Calculated properties

At the r2SCAN level, Ba2HgIn3 (Cm) shows a minimum matching area on GaN(0001) within 2% lattice mismatch of 219 Å² and a strain ε at the optimal simple lattice match with GaN(0001) of 18.5 %.